At the LAK on r2SCAN geometries level, c-BN:Cd (F-43m) with Cd_B on 3.12% of B sites, 2.7×10²¹ cm⁻³ (periodic array of neutral dopants, at the undoped r2SCAN lattice, no spin-orbit coupling) (remark: not checked against measurements; the valence band edge is ill-defined) shows a computed lowest min.-spin in-gap IB mean energy, E − E_VBM of 0.41 eV, a computed lower band edge of the lowest impurity band in the minority-spin channel inside the gap, above the valence-band top of 0.21 eV, a computed top of the lowest minority-spin impurity band in the gap above the valence band edge of 0.96 eV, a filling of the lowest minority-spin impurity-derived band between the VBM and CBM of 98 %, a Cd contribution to the lowest impurity band within the band gap, minority-spin channel of 25 % and a contribution of the neighbors of Cd to the lowest minority-spin impurity band in the gap of 47 %.